Calculated properties

[r2SCAN+SOC] CaZn2Al2 intermetallic (I4/mmm) (remark: not checked against measurements): total Fermi surface area, summed over both spins = 26.0 Å⁻², average Fermi velocity = 9.67 ×10⁵ m/s, N(E_F) = 0.335 states/(eV atom)